First-principles data

rev-vdW-DF2 gives the band of the rock of SiH3 bonded to Sn (2 modes per cell) at the reacting site after the step SiH4(g) → SiH3* + H* (at the two atoms of one dimer (bare Si and bare Sn)) on bare silicon (001) surface with a 2×1 reconstruction (simulation cell of 2.4 nm²) (remark: not checked against measurements; the product may have lower forms) a surface-normal component of the infrared intensity per cell of 1.5 km/mol.
rev-vdW-DF2 gives the band of the antisymmetric Si-O stretch of O bonded to two Si (one mode per cell) at the reacting site before the step O-SiHCl2* + H2O → O-SiHCl(OH)* + HCl (earlier: SiHCl3 binds at O-H and loses Cl as HCl) on amorphous SiO2 surface carrying 4.1 × 10¹⁴ OH/cm² (simulation cell of 1.5 nm²) (remark: not checked against measurements; one small patch, and a learned potential made the glass) a surface-normal component of the infrared intensity per cell of 210 km/mol.